First-principles data

Within HSE06 on r2SCAN geometries, an O atom (bonded to 1 In and 3 Zn; 3.04 Å from the defect) at an O vacancy (charge +2; the missing O was bonded to 1 Ga and 2 Zn; nearest metals Ga at 2.5 Å, Zn at 2.8 Å, Zn at 2.9 Å, In at 3.0 Å and Ga at 3.7 Å) in amorphous InGaZnO4 of low density (4.75 g/cm³) (remark: such values missed their lab check; a learned potential made the glass) is found to have a ¹⁷O NMR quadrupolar coupling parameter C_Q of -2.82 MHz.